DFT results

r²SCAN+rVV10 predicts that the band of the Si-H stretch of SiH bonded to three Si (4 modes per cell) at the reacting site before the step Si-H* + RuCp2 → Si-Ru(C5H5)* + CpH on Si(100)-(2×1):H with one H bonded to each Si of every dimer (cell covering 1.2 square nanometres) has a harmonic wavenumber of the band's lowest mode of 2154 cm-1, a harmonic wavenumber of the band's highest mode of 2160 cm-1, a harmonic wavenumber (as seen by a field normal to the surface) of 2160 cm-1 and a harmonic wavenumber (as seen by a field parallel to the surface) of 2155 cm-1.
r²SCAN+rVV10 gives the band of the bend of CH bonded to two C and Hf (mixed with the C-C stretch of CH bonded to two C and Hf; the 3rd highest in wavenumber of 5 such; 2 modes per cell) at the reacting site before the step O-Hf(C5H5)(NMe2)2* → O-HfH(C5H5)(NMe2)* + MeN=CH2 (earlier: HfCp(NMe2)3 binds at O-H and loses NMe2 as HNMe2) on (101) surface of α-cristobalite SiO$_{2}$ with 4.9 Q³ silanols/nm² (cell covering 1.6 square nanometres) (remark: such values missed their lab check in r2SCAN+rVV10) a harmonic wavenumber of the band's lowest mode of 1030 cm-1 and a harmonic wavenumber of the band's highest mode of 1046 cm-1.